{"formula": "BaCa₂CdSnZn₂", "sg": "R3m", "xc": "LAK", "density of states within about 0.2 eV of the Fermi energy [states/eV per atom]": 0.626}
{"formula": "Ca₆O₇STa", "sg": "F4̄3m", "xc": "r2SCAN", "density of states within about 0.4 eV of the Fermi energy [states/eV per atom]": 0.303}